First-principles data

When a (100) film of Y2HfGa2 (about 14 Å thick (on the ordered crystal's own axes), with Al for the outermost Ga) is calculated with HSE06, the calculated energy gap is 0.00 eV.

When TiZrTaSe6 (R3) is calculated with HSE06+D3(BJ), the calculated energy gap is 0.00 eV.

We ran r2SCAN on the TiTaSb(1 0 0) surface (I4/mmm) (4.0 Å film) and found that its calculated energy gap is 0.00 eV.

When the (110) surface of PtNiZn3 (C2/c) (8.2 Å film) is calculated with vdW-DF3-opt2, the calculated energy gap is 0.00 eV.

We ran optB88-vdW on the Zn3S2Te(11-20) surface (P3m1) (5.9 Å film) and found that its calculated energy gap is 2.22 eV.

When the AuSbS2(1 0 0) surface (P-1) (10.7 Å film) is calculated with LDA, the calculated energy gap is 1.31 eV.

When the YAgS2(1 0 0) surface (C2) (16.6 Å film) is calculated with LDA, the calculated energy gap is 1.41 eV.

When the (001) surface of LuVO3 (Pnma) (10.3 Å film) is calculated with WC, the calculated energy gap is 0.00 eV.

When the Fe2Co5Ge(1 0 0) surface (Pbam) (9.7 Å film) is calculated with PBEsol, the calculated energy gap is 0.00 eV.

When the BaIrRhSi2(1 0 0) surface (I-4m2) (4.1 Å film) is calculated with BEEF-vdW, the calculated energy gap is 0.00 eV.

We ran r²SCAN+SOC on the Hf2VC3(1 1 0) surface (I4/mmm) (9.0 Å film) and found that its calculated energy gap is 0.00 eV.

We ran HSE06 on the Y2Sc2CSb2(1 0 0) surface (I4/mmm) (6.7 Å film) and found that its calculated energy gap is 0.00 eV.